Calculated properties

MgSb₄Se₇ (C2/m, no. 12) was studied in r2SCAN+rVV10, where its electron effective mass equals 0.18 m_e. Zn₂(O₂)(SeO₄)₂ (P2₁/c, no. 14) was studied in r2SCAN, where its gap slope with pressure equals -23.9 meV/GPa, its calculated gap slope with log volume equals 0.49 eV, its calculated least direct gap slope with log volume equals -0.36 eV, its log moment slope with log volume equals 0.00 and its hydrostatic bulk modulus equals 20.5 GPa. the yttrium cobalt ruthenium phosphide YCoRuP₂ (I4̄m2, no. 119) was studied in r2SCAN, where its permittivity at 633 nm (ε1) equals 5.0 and its permittivity at 633 nm (ε2) equals 16. Within HSE06, Rb2ZnSnSe4 (I-42m) is found to have a calculated band gap of 2.76 eV. Within r2SCAN, the chromium hafnium nitride CrHfN₂ (I4₁/amd, no. 141) (remark: metallic, and in good metals electrons carry most of the heat) is found to have a bulk over shear modulus of 1.49, a longitudinal sound speed of 6.65 km/s, a transverse sound speed of 3.95 km/s, a mean sound speed of 4.38 km/s, a Debye temperature of 594 K and a minimum lattice thermal conductivity of 1.7 W/(m K). the sodium neodymium erbium selenide Na₃NdEr₂Se₆ (C2/m, no. 12) was studied in r2SCAN+rVV10 shifted to the HSE06 gap, where its refractive index at 589 nm (perpendicular to the ab plane) equals 2.40, its refractive index at 589 nm (along b) equals 2.59 and its refractive index at 589 nm (along a) equals 2.59. the Y-Mg-Rh-Zn compound Y₃Mg₃RhZn₂ (P6̄2m, no. 189) was studied in r2SCAN, where its wavelength (dip in reflectance) equals 420 nm and its reflectance (dip in reflectance) equals 42 %. the Ba-Sr-Ca-Ag compound BaSrCa₂Ag₄ (R3̄m, no. 166) was studied in r2SCAN, where its mean interband ε2 from 800 to 2500 nm equals 15.